| Crystal | Symmetry | Functional | Result |
|---|---|---|---|
| monoclinic Cl6 Pa1 Zn1 | C2/m | r2SCAN+rVV10 | conduction-band effective mass 3.90 m_e |
| triclinic Cl6 Ga1 Na2 Ti1 | P1 | hybrid DFT (HSE06) | calculated bandgap energy 2.4 eV |